First-principles data

DFT (r2SCAN) predicts that P63mc 4H-SiC with 6.25% Te occupancy of the C sublattice (3.0×10²¹ cm⁻³) (neutral dopant in a periodic supercell, hexagonal site with 4 Si neighbors, undoped r2SCAN lattice parameters, 3m site symmetry, without SOC) (remark: not checked against measurements; another form is close in energy, and other methods may prefer it; the valence band edge is ill-defined) has a calculated mean energy of the second-lowest impurity band in the gap (above the valence band edge) of 1.17 eV, a calculated bottom of the second-lowest impurity band in the gap (above the valence band edge) of 0.83 eV, a calculated top of the second-lowest impurity band in the gap (above the valence band edge) of 1.63 eV, a filling of the second-lowest impurity band in the gap of 100 %, a share on Te of the second-lowest impurity band in the gap of 20 % and a share on Te's neighbors of the second-lowest impurity band in the gap of 29 %.
TASK on r2SCAN geometries predicts that P63mc 4H-SiC with 2.78% Ge occupancy of the C sublattice (1.3×10²¹ cm⁻³) (ordered array of neutral impurities on quasi-cubic (k) sites, 4 nearest-neighbor Si, pure host's r2SCAN lattice, local symmetry 3m, spin-orbit coupling neglected) (remark: not checked against measurements; another form is close in energy, and other methods may prefer it; the valence band edge is ill-defined) has a calculated mean energy of the second-lowest impurity band in the gap (above the valence band edge) of 0.48 eV, a calculated bottom of the second-lowest impurity band in the gap (above the valence band edge) of 0.13 eV, a calculated top of the second-lowest impurity band in the gap (above the valence band edge) of 0.73 eV, a filling of the second-lowest impurity band in the gap of 100 %, a share on Ge of the second-lowest impurity band in the gap of 27 % and a share on Ge's neighbors of the second-lowest impurity band in the gap of 18 %.